We ran r2SCAN + dilute-defect thermodynamics on a vacant Ti site in orthorhombic titanium disilicide (TiSi2) in #70 (a < b < c) (remark: this method missed its lab check on diffusion in compounds) and found that its E_f^eff (300 °C, stoichiometric) is 2.61 eV, its effective defect formation energy E_f,eff from the local Arrhenius slope of concentration at 300 °C, off-stoichiometric with 0.2 at.% excess Si is 0.47 eV and its effective defect formation energy E_f,eff from the local Arrhenius slope of concentration at 300 °C, off-stoichiometric with 0.2 at.% excess Ti is 4.17 eV. When a vacant Rh site in orthorhombic rhodium silicide (RhSi) in #62 is calculated with RPBE + dilute-defect thermodynamics (remark: the same calculation in r2SCAN missed its lab check on diffusion in compounds), the E_f^eff (300 °C, stoichiometric) is 1.96 eV, the effective defect formation energy E_f,eff from the local Arrhenius slope of concentration at 300 °C, off-stoichiometric with 0.2 at.% excess Rh is 3.46 eV and the effective defect formation energy E_f,eff from the local Arrhenius slope of concentration at 300 °C, off-stoichiometric with 0.2 at.% excess Si is 0.62 eV. We ran RPBE + dilute-defect thermodynamics on interstitial Cu in CuAl in C2/m (in an open site, not as a dumbbell, lowest such form found, cell with β = 125°) (remark: not checked against measurements) and found that its E_f^eff (300 °C, stoichiometric) is 0.47 eV, its effective defect formation energy E_f,eff from the local Arrhenius slope of concentration at 300 °C, off-stoichiometric with 0.2 at.% excess Al is 0.73 eV and its effective defect formation energy E_f,eff from the local Arrhenius slope of concentration at 300 °C, off-stoichiometric with 0.2 at.% excess Cu is 0.30 eV. We ran r2SCAN + dilute-defect thermodynamics on antisite Al on the La sublattice in cubic Al2La in #227 (remark: not checked against measurements) and found that its E_f^eff (300 °C, stoichiometric) is 1.73 eV, its effective defect formation energy E_f,eff from the local Arrhenius slope of concentration at 300 °C, off-stoichiometric with 0.2 at.% excess Al is 0.00 eV and its effective defect formation energy E_f,eff from the local Arrhenius slope of concentration at 300 °C, off-stoichiometric with 0.2 at.% excess La is 3.82 eV.